## SrCuSb in P6₃/mmc, S on the Sb site, 1 in 8
MACE-MPA-0 (machine-learned potential) results
substitution energy E_sub: -0.48 eV

## TiSi₂ in C2/c, Al on the Si site (12-fold site), 1 in 20
DFT-PBE results
remark: doubtful: it includes the strain energy of another functional's geometry
substitution energy E_sub: 0.10 eV

## TaVC₂ in R-3m, Pb on the Ta site, 1 in 7
DFT-r2SCAN results
substitution energy E_sub: 8.51 eV

## Li₂PdP₂O₇ in Imma, N on the O site (site 2 of 3), 1 in 14
DFT-PBE results
substitution energy E_sub: 4.05 eV

## Sr2NBr in R-3m, O substituting for N, 1 in 7
MACE-MPA-0+D3(BJ) (machine-learned potential) results
substitution energy E_sub: -3.25 eV

## Ti3AlC2 in P63/mmc, Hf substituting for Ti (3-fold site), 1 in 24
DFT-r2SCAN results
substitution energy E_sub: 0.27 eV

## NaZnSb in P4/nmm, Ag on the Zn site, 1 in 8
PET-OMat-S (machine-learned potential) results
substitution energy E_sub: 0.11 eV

## B1 ZnO, Al on the Zn site, 1 in 16
DFT (LDA) results
remark: doubtful: it includes the strain energy of another functional's geometry
substitution energy E_sub: -2.44 eV